Within r2SCAN shifted to the HSE06 gap, Rb2BiMoO4(PO4) [No. 73] is found to have a refractive index extrapolated to infinite wavelength of 1.82, a clamped-ion dielectric permittivity ε(∞) of 3.30, a refractive index n (λ = 589 nm) of 1.85, a long-wavelength Δn of 0.029, a Δn(589 nm) of 0.029 and an Abbe's number of 31. RbAg3S2 [No. 12] was studied in r2SCAN shifted to the HSE06 gap, where its refractive index extrapolated to infinite wavelength equals 2.54, its clamped-ion dielectric permittivity ε(∞) equals 6.44, its refractive index n (λ = 589 nm) equals 2.70, its long-wavelength Δn equals 0.076, its Δn(589 nm) equals 0.180 and its photon energy hν at the 1 per micron onset of direct absorption equals 1.26 eV. Ta2O5 [No. 8] was studied in r2SCAN shifted to the HSE06 gap, where its refractive index extrapolated to infinite wavelength equals 2.12, its clamped-ion dielectric permittivity ε(∞) equals 4.50, its refractive index n (λ = 589 nm) equals 2.18, its long-wavelength Δn equals 0.143, its Δn(589 nm) equals 0.160 and its Abbe's number equals 29. As measured, Ta2O5 (phase not stated) has a refractive index of 2.28 (at 400 nm) and an electronic permittivity of 4.84 (refractive index squared). Within r2SCAN shifted to the HSE06 gap, Mg2PdH4 [No. 15] is found to have a refractive index extrapolated to infinite wavelength of 2.45, a clamped-ion dielectric permittivity ε(∞) of 6.02, a refractive index n (λ = 589 nm) of 2.68, a long-wavelength Δn of 0.107, a Δn(589 nm) of 0.165 and a photon energy hν at the 1 per micron onset of direct absorption of 2.87 eV. Li4NiPtO6 [C2] was studied in r2SCAN+U shifted to the HSE06 gap, where its refractive index extrapolated to infinite wavelength equals 2.49, its clamped-ion dielectric permittivity ε(∞) equals 6.18, its refractive index n (λ = 589 nm) equals 2.82, its long-wavelength Δn equals 0.281, its Δn(589 nm) equals 0.425 and its photon energy hν at the 1 per micron onset of direct absorption equals 2.46 eV. Within r2SCAN shifted to the HSE06 gap, beta-VO(PO4) is found to have a refractive index extrapolated to infinite wavelength of 2.03, a clamped-ion dielectric permittivity ε(∞) of 4.13, a refractive index n (λ = 589 nm) of 2.13, a long-wavelength Δn of 0.030, a Δn(589 nm) of 0.013 and an Abbe's number of 14. PbUSn2S6 [No. 146] was studied in r2SCAN shifted to the HSE06 gap+SOC, where its refractive index extrapolated to infinite wavelength equals 3.35, its clamped-ion dielectric permittivity ε(∞) equals 11.2, its refractive index n (λ = 589 nm) equals 3.39, its long-wavelength Δn equals 0.331, its Δn(589 nm) equals 0.100 and its photon energy hν at the 1 per micron onset of direct absorption equals 1.36 eV. Within r2SCAN shifted to the HSE06 gap, Mg2InAlF8 [No. 12] is found to have a refractive index extrapolated to infinite wavelength of 1.56, a clamped-ion dielectric permittivity ε(∞) of 2.42, a refractive index n (λ = 589 nm) of 1.59, a long-wavelength Δn of 0.067, a Δn(589 nm) of 0.087 and an Abbe's number of 24. CuMg2V2O8 [No. 14] was studied in r2SCAN shifted to the HSE06 gap, where its refractive index extrapolated to infinite wavelength equals 2.01, its clamped-ion dielectric permittivity ε(∞) equals 4.02, its refractive index n (λ = 589 nm) equals 2.05, its long-wavelength Δn equals 0.125, its Δn(589 nm) equals 0.139 and its Abbe's number equals 29. Within r2SCAN shifted to the HSE06 gap, CsSr2PaO5 [No. 71] is found to have a refractive index extrapolated to infinite wavelength of 1.85, a clamped-ion dielectric permittivity ε(∞) of 3.41, a refractive index n (λ = 589 nm) of 1.88, a long-wavelength Δn of 0.063, a Δn(589 nm) of 0.067 and an Abbe's number of 42. Within r2SCAN+U shifted to the HSE06 gap, InTiF4 [No. 15] is found to have a refractive index extrapolated to infinite wavelength of 1.81, a clamped-ion dielectric permittivity ε(∞) of 3.27, a refractive index n (λ = 589 nm) of 1.87, a long-wavelength Δn of 0.107, a Δn(589 nm) of 0.151 and an Abbe's number of 17. K2Ti2O3Se2 [C2/m] was studied in r2SCAN shifted to the HSE06 gap, where its refractive index extrapolated to infinite wavelength equals 2.22, its clamped-ion dielectric permittivity ε(∞) equals 4.91, its refractive index n (λ = 589 nm) equals 2.40, its long-wavelength Δn equals 0.499, its Δn(589 nm) equals 0.719 and its photon energy hν at the 1 per micron onset of direct absorption equals 2.54 eV. BaAg2HfSe4 [No. 23] was studied in r2SCAN+rVV10 shifted to the HSE06 gap, where its refractive index extrapolated to infinite wavelength equals 2.61, its clamped-ion dielectric permittivity ε(∞) equals 6.83, its refractive index n (λ = 589 nm) equals 2.92, its long-wavelength Δn equals 0.087, its Δn(589 nm) equals 0.117 and its photon energy hν at the 1 per micron onset of direct absorption equals 1.89 eV. Tl3YBi2Se6 [No. 12] was studied in r2SCAN shifted to the HSE06 gap+SOC, where its refractive index extrapolated to infinite wavelength equals 3.75, its clamped-ion dielectric permittivity ε(∞) equals 14.0, its refractive index n (λ = 589 nm) equals 4.68, its long-wavelength Δn equals 0.117, its Δn(589 nm) equals 0.393 and its photon energy hν at the 1 per micron onset of direct absorption equals 1.26 eV. Within r2SCAN shifted to the HSE06 gap, CsCu3Sc2S5 [No. 63] is found to have a refractive index extrapolated to infinite wavelength of 2.73, a clamped-ion dielectric permittivity ε(∞) of 7.44, a refractive index n (λ = 589 nm) of 3.09, a long-wavelength Δn of 0.101, a Δn(589 nm) of 0.192 and a photon energy hν at the 1 per micron onset of direct absorption of 2.34 eV. Ba3Ga4O9 [P-1] was studied in r2SCAN shifted to the HSE06 gap, where its refractive index extrapolated to infinite wavelength equals 1.76, its clamped-ion dielectric permittivity ε(∞) equals 3.11, its refractive index n (λ = 589 nm) equals 1.79, its long-wavelength Δn equals 0.024, its Δn(589 nm) equals 0.025 and its Abbe's number equals 41.